Q: What does PBEsol give for AlGaInO₆Sc (R3) (remark: doubtful: it includes the strain energy of another functional's geometry)?
A: The energy of mixing from ScGaAl2O6 and ScGaIn2O6 in the R3 structure is -1.972 meV/atom.